Simulation summary

* clean W(110), Pt atom (in C8H13Pt; bonded to 4 C, and to 4 W of the surface) of reacted Pt(MeCp)Me3 (split into C8H13Pt (on W) and CH3 (on W)), coverage 0.88 per nm²: PBEsol ΔSCF on r2SCAN+rVV10 geometries (remark: not checked against measurements; other products may be lower; less sure for a transition metal in a compound) core-level Pt 4f7/2 binding-energy shift (relative to Pt bonded to 8 C in gaseous Pt(MeCp)Me3, after adding the adsorbate-free surface's work function) -1.42 eV
* bare C54-TiSi2(001), Pt atom (in C3H9Pt; bonded to 3 C, and to 2 Si and Ti of the surface) of reacted Pt(MeCp)Me3 (split into C3H9Pt (on Si and Ti) and C6H7 (on Ti)), coverage 0.64 per nm²: RPBE ΔSCF on r2SCAN+rVV10 geometries (remark: not checked against measurements; the thin slab distorts; the surface is metastable, as it has a lower form; other products may be lower; less sure for a transition metal in a compound) core-level Pt 4f7/2 binding-energy shift (relative to Pt bonded to 8 C in gaseous Pt(MeCp)Me3, after adding the adsorbate-free surface's work function) -2.19 eV
* gaseous bis(acetylacetonato)platinum (Pt(acac)2), Pt atom (bonded to 4 O), isolated molecule: r2SCAN ΔSCF on r2SCAN+rVV10 geometries (remark: its lab check passed, but lacked some of these elements; less sure for a transition metal in a compound) core-level Pt 4f7/2 binding-energy shift (relative to Pt bonded to 8 C in gaseous Pt(MeCp)Me3) -0.68 eV, initial-state part of the Pt 4f7/2 shift (relative to Pt bonded to 8 C in gaseous Pt(MeCp)Me3) -0.65 eV, final-state (screening) part of the Pt 4f7/2 shift (relative to Pt bonded to 8 C in gaseous Pt(MeCp)Me3) -0.03 eV